DFT results

Crystal & Symmetry & Case & Theory & Remark & Result \\
\hline
ordered Hg₀.₅Cd₀.₅S & Pmn2₁ & Li atom occupying a Cd lattice site, in the growth regime where the defect forms most readily & r2SCAN+rVV10 with HSE06 band edges & - & defect formation energy at the valence band maximum (q = +1) 0.51 eV; defect formation energy at the valence band maximum (q = -1) 1.04 eV \\
BaLa2ZnS5 & I4/mcm & Dy on La's site, in the growth that favours it most & r2SCAN with HSE06 band edges & - & defect formation energy at the valence band maximum (q = +1) 0.38 eV; defect formation energy at the valence band maximum (q = 0) 0.51 eV \\
BaP2O6 & P21/c & (100) surface, ending in O over O and Ba, from the bulk band edges & DFT-HSE06 & - & EA 0.61 eV \\
NaPrTe₂(100) surface & Fd3̄m & outermost layer NaPrTe₂, subsurface NaPrTe₂ & r2SCAN+rVV10 & - & surface energy γ 0.44 J/m2 \\
AlB2-type BaGa₂(0001) surface & - & outermost layer Ba, subsurface 2 Ga and, on the other side, outermost layer 2 Ga, subsurface Ba & DFT-r2SCAN & - & γ_avg 0.97 J/m2; mean tensile surface stress averaged over in-plane directions 0.1 N/m \\
Gd0.5Er0.5PdSi & Pmmn & random alloy & DFT-r2SCAN & - & mean atomic volume 18.7 Å3/atom \\
ordered ZnTe₀.₁₂₅Se₀.₈₇₅ & F4̄3m & Se antisite on the Zn site, 16e (0.13, 0.13, 0.13) & DFT-HSE06 & further charges may be stable & transition level ε(2+/+) measured from the VBM 0.22 eV; transition level ε(2+/+) measured down from the CBM 1.85 eV; transition level ε(+/0) measured from the VBM 0.41 eV; transition level ε(+/0) measured down from the CBM 1.67 eV; transition level ε(0/2−) measured from the VBM 1.75 eV; transition level ε(0/2−) measured down from the CBM 0.33 eV \\
InF₂(111) surface & C2/c & outermost layer F, subsurface F and F & DFT-r2SCAN & - & calculated surface band gap 1.37 eV \\